Simulation summary

## the reaction SiHN(CH3)2* → SiN(CH3)2* + H* on W(110)
optB88-vdW//rev-vdW-DF2 results
remark: not checked against measurements
ΔE of reaction with adsorbates at infinite separation: -0.40 eV

## gas-phase dissociative ionization e⁻ + SbH2(vinyl) → SbH2 + C2H3⁺ + 2 e⁻
r2SCAN-D4//ωB97X-D3(BJ) results
remark: not checked against measurements
thermochemical threshold at 0 K: 11.26 eV

## the gas-phase dissociative ionization e⁻ + Ge(NMe2) → Ge⁺ + NMe2 + 2 e⁻
r2SCAN-D4//ωB97X-D3(BJ) results
remark: not checked against measurements
thermochemical threshold at 0 K: 11.08 eV

## attack of H2O2 on the oxidized hafnium nitride surface model Hf(OH)3-NH2 in water that cleaves Hf–N and leaves O–O intact, 3 additional explicit H₂O, etchant at 1 mol L⁻¹, path starting with binding of the new group at the metal center
LC-ωPBE-D3(BJ)/SMD//B3LYP-D4 results
remark: this method missed its lab check; includes the metal's uptake of water; the metal may hold too few waters
Gibbs free energy of the third intermediate (bond intact, new non-water ligand on the metal) relative to the separated reactants at 25 °C: -135.1 kJ/mol
Gibbs free energy change at 25 °C on going from the separated reactants to transition state 4 (breaking of the Hf-N bond): -81.6 kJ/mol
Gibbs energy ΔG of the post-reactive complex relative to the reactants at infinite separation (25 °C): -118.2 kJ/mol

## amorphous In-Zn oxide (In:Zn = 2:1), In atom (bonded to 6 O at 2.03 to 2.32 Å), defect-free, quenched sample 1
LAK on r2SCAN geometries results
remark: such values missed their lab check, which had only other elements; a learned potential made the glass
¹¹⁵In quadrupole coupling C_Q (eQV_zz/h): -247 MHz

## NiSi [Pnma], jump of one host Ni atom into a neighboring Ni vacancy, 2.69 Å jump with fractional vector -0.02, -0.5, -0.38
r2SCAN results
remark: not checked against measurements
energy barrier E_b: 2.15 eV

## polar tetragonal (P4mm) PbTiO3(001) slab between the (001) faces of two short-circuited chromium electrodes, 17 cation planes thick, ending in PbO, bcc Cr strained to fit the film, abrupt single-domain model, at the interface that the polarization points away from
r2SCAN+rVV10 results
remark: not checked against measurements
2D density of O(film)···Cr(electrode) close contacts: 6.6 per nm²
length of the shortest contact between oxygen in the film and chromium in the electrode: 1.71 angstrom
average O–Cr contact length (O in the film, Cr in the electrode): 1.71 angstrom
2D density of Pb(film)···Cr(electrode) close contacts: 6.6 per nm²
length of the shortest contact between lead in the film and chromium in the electrode: 2.70 angstrom
average Pb–Cr contact length (Pb in the film, Cr in the electrode): 2.70 angstrom

## reaction Mo(C6H6)2(g) + 4 Si2Cl6(g) → MoSi2(s) + 2 C6H6(g) + 6 SiCl4(g)
ωB97M-V with measured sublimation enthalpies and rev-vdW-DF2's formation energy of the solid results
remark: this method missed its lab check
298 K reaction enthalpy: -4.40 eV